[CCSD(T)//ωB97X-D3(BJ)] gas-phase dissociative ionization e⁻ + HiPr-fmd → (CH3)2CHNHCHNC(CH3)2⁺ + H + 2 e⁻, parent molecule: N,N'-diisopropylformamidine: thermochemical threshold Eth(0 K) = 8.93 eV
[HSE06] rhombohedral lanthanum aluminum oxide [R3̄c, no. 167], substitutional W impurity at the Al site (W_Al): nearest-neighbor W-O distance (charge state 0) = 2.04 Å, Δr(W) from the lattice site, q = 0 = 0.00 Å, nearest-neighbor W-O distance (charge state -1) = 2.08 Å, Δr(W) from the lattice site, q = -1 = 0.00 Å
[r²SCAN with half a core hole] a-In₂O₃, O atom (neighbours In at 2.10 Å (which has 5 O), In at 2.26 Å (6 O), In at 2.27 Å (6 O), In at 2.35 Å (6 O)), defect-free, quenched sample 7, 1 eV broadening, energy scale calibrated to ZnO's measured peak (remark: such values missed their lab check; a learned potential made the glass): O K-edge XANES onset energy at σ = 0.25 Mb = 531.22 eV, centre of gravity of the oxygen K-edge X-ray absorption spectrum over 528–548 eV = 538.10 eV, O K-edge XAS peak position (1st of 4 peaks) = 533.2 eV, energy of the 2nd of 4 peaks in the O K-edge XANES = 535.7 eV, oxygen K-edge NEXAFS peak position (3rd peak out of 4) = 538.5 eV, O K-edge NEXAFS peak position (4th of 4) = 546.1 eV
[rev-vdW-DF2] conversion of MoBr₄(g) + 3 SiH₃Cl(g) into MoSi₂(s) + SiBr₄(g) + 3 H₂(g) + 3 HCl(g) (remark: this method missed its lab check, putting depositions too far uphill): electronic contribution to the reaction energy = -1.72 eV, reaction free energy ΔG(T = 200 °C, pi = 1 bar for each gas) = -3.07 eV, reaction free energy ΔG(T = 300 °C, pi = 1 bar for each gas) = -3.32 eV, reaction free energy ΔG(T = 400 °C, pi = 1 bar for each gas) = -3.58 eV
[r2SCAN] Ru₂Al₃ [I4/mmm, no. 139], isolated 0.71 nm thick (001) slab, 5 atomic layers, both faces Al-terminated and cut 1.26 Å above the next Ru layer, 300 K, current along [110] (remark: not checked against measurements): ballistic Landauer conductance per unit width at μ − EF = -0.2 eV = 5.49 G₀/nm, ballistic Landauer conductance per unit width at μ − EF = -0.1 eV = 4.88 G₀/nm, ballistic Landauer conductance per unit width at μ − EF = +0.1 eV = 4.05 G₀/nm, ballistic Landauer conductance per unit width at μ − EF = +0.2 eV = 3.83 G₀/nm
[rev-vdW-DF2//r²SCAN+rVV10] initially bare diamond(100), with symmetric dimers (2×1), after adsorbing 19.8 Cl per nm², reaction Cl(g) → Cl(surface), 1.01 nm² cell (remark: r2SCAN+rVV10 missed its lab check on metals; a rebuilt layer, which a real surface needn't reach; r2SCAN+rVV10's magnetism here may be an artefact): mean ΔE_rxn from zero up to this coverage = -2.08 eV
[ωB97M-V/C-PCM//B3LYP-D4] aqueous cleavage of the Ga-O bond of Ga(OH)2(H2O)-OZn(OH)(H2O)2 (a cluster model of an oxide of In, Ga, Zn or Sn, such as IGZO or ITO) by H2O2 (keeping its O-O bond), 3 further explicit waters, etchant at 1 mol/L, a path on which the metal first binds the new group (remark: this method missed its lab check; the metal has fewer neighbors than in many solids, so may react far more easily than its film; the metal may hold too few waters; ωB97M-V's barriers on metals are below measured ones; forms with a further bridge, which can be much lower, were left out): log10(k_Eyring/s⁻¹) per bond at 25 °C with 1 mol/L etchant = 5.3
[optB88-vdW//rev-vdW-DF2] Cu(CH3C(O)CHC(CH2)O) adsorbed on Al/Cu-terminated η2-CuAl(001) (axes b < c < a) (remark: the same calculation in rev-vdW-DF2 missed its lab check): formation energy referenced to solid Cu and gas-phase CH₄, H₂O and H₂ = 3.02 eV
[PBEsol on r²SCAN+rVV10 geometries] orthorhombic (Pca2_1) ZrO₂(111) ferroelectric capacitor with Ru(0001) electrodes at zero bias, 6 cation planes thick, hcp Ru strained to fit the film, abrupt single-domain model, polarization counted from cubic fluorite, with 1 O added for each outermost cation at its top interface, polarized away from the top interface (remark: not checked against measurements): n-type Schottky barrier shift at the top interface with respect to the stoichiometric case = 0.71 eV
[HSE06] wurtzite aluminium nitride, substitutional Au impurity at the Al site (Au_Al), charge +2, spin 1, about C3v symmetry, nucleus: Al with 4 N at 1.86 to 1.89 Å, 1.89 Å from the atom with the most spin, mean of 6 alike (remark: the isotropic part lacks core polarization): smallest-magnitude principal component of A(²⁷Al) = -4.33 MHz, intermediate-magnitude principal component of A(²⁷Al) = -6.69 MHz, largest-magnitude principal component of A(²⁷Al) = -6.88 MHz
[PBE0-D3(BJ)//ωB97X-D3(BJ)] gas-phase proton-transfer reaction Mo(NH₂)₃Cl + NH₃ → Mo(NH₂)₄ + HCl (remark: the same calculation in ωB97M-V missed its lab check on transition metals' reaction enthalpies): heat of reaction ΔH at 298 K = 94.4 kJ mol⁻¹
[r²SCAN+rVV10] TiI4 adsorbed on TiN(111), with a full layer of NH in the places of the next N, coverage 1.08 per nm², intact (remark: an idealized termination): substrate deformation energy E_def,sub = 0.06 eV, molecular deformation energy on adsorption = 0.17 eV, interaction energy of the deformed adsorbate and surface = -1.63 eV, E_ads,nl (nonlocal dispersion part of the adsorption energy) = -0.51 eV, ΔZPE_ads = -0.01 eV, maximum harmonic frequency of the adsorbate = 312 cm^-1
[r²SCAN on HSE06 geometries] MgO [Fm-3m], Tc on Mg's site, charge +3, spin 1, about D4h symmetry, nucleus: O with 6 Mg at 2.04 to 2.14 Å, 4.67 Å from the atom with the most spin, mean of 8 alike: quadrupolar coupling constant χ of oxygen-17 = -0.29 MHz, Voronoi spin population of the atom = 0.001 electrons
[G0W0@ωB97X-D3(BJ)//ωB97X-D3(BJ)] gaseous Mo(PhEt)(CO), name: carbonyl(ethylbenzene)molybdenum (remark: not checked against measurements): negative of the energy of occupied level 1 relative to vacuum, counted from the highest, degenerate levels grouped = 6.4 eV, negative of the energy of occupied level 2 relative to vacuum, counted from the highest, degenerate levels grouped = 6.7 eV, negative of the energy of occupied level 3 relative to vacuum, counted from the highest, degenerate levels grouped = 6.9 eV, negative of the energy of occupied level 4 relative to vacuum, counted from the highest, degenerate levels grouped = 10.0 eV, negative of the energy of occupied level 5 relative to vacuum, counted from the highest, degenerate levels grouped = 10.3 eV, negative of the energy of occupied level 6 relative to vacuum, counted from the highest, degenerate levels grouped = 11.9 eV
[transition-state theory on rev-vdW-DF2//r²SCAN+rVV10] a-InGaZnO₄ (6.9 OH/nm²), reaction OH* + aniline → NHPh* + H2O (surface group's replacement), 1.16 nm² cell (remark: not checked against measurements; a higher saddle may lie on the way; one patch of a glass that a learned potential made; the barrier may be largely the molecule's release from another site; the products lie above the transition state): log10(kf/s⁻¹) at 400 °C starting from the adsorbed pre-reaction complex = 9.0
[HSE06 on r²SCAN geometries] amorphous gallium-zinc oxide (1:5 Ga:Zn), O atom (of a hydroxyl; neighbours Zn at 1.94 Å (which has 4 O), Zn at 2.01 Å (4 O), Zn at 2.10 Å (4 O); H at 0.994 Å; 0.99 Å from the defect) at interstitial H (charge +1; as a hydroxyl; nearest metals Zn at 2.5 Å, Ga at 2.5 Å, Zn at 2.5 Å, Zn at 2.6 Å and Zn at 2.7 Å) (remark: such values missed their lab check; a learned potential made the glass): nuclear quadrupole coupling constant C_Q of ¹⁷O = -4.44 MHz, EFG tensor asymmetry = 0.81